First-principles data

At the r²SCAN+rVV10 level, tetragonal Ga$_{2}$ZnSiAs$_{4}$ (space group I$\bar{4}$2m, tetragonal) shows a density ρ of 5.06 g cm⁻³, a decomposition energy ΔE$_{d}$ (compound minus competing phases) of 1 meV/atom and an atomization energy per atom of 3.45 eV atom⁻¹.

At the r²SCAN+rVV10 level, orthorhombic Hf$_{2}$Sr$_{3}$O$_{7}$ (space group Pbcn, orthorhombic) shows an E$_{f}$ of -3.59 eV atom⁻¹.